{"formula": "(212) twin plane boundary in C11b-phase MoSi2", "xc": "r2SCAN meta-GGA", "minimum Mo-Mo distance [angstrom]": 2.87, "shortest Mo–Si interatomic distance [angstrom]": 2.42, "minimum Si-Si distance [angstrom]": 2.37}
{"formula": "Σ15 (5-12)[11-2] symmetric tilt grain boundary in bcc Mo", "xc": "r2SCAN meta-GGA", "minimum Mo-Mo distance [angstrom]": 2.45}
{"formula": "twin boundary on the (30-35) plane of WC-type MoP", "xc": "r2SCAN meta-GGA", "minimum Mo-Mo distance [angstrom]": 2.83, "shortest Mo–P interatomic distance [angstrom]": 2.36, "minimum P-P distance [angstrom]": 2.29}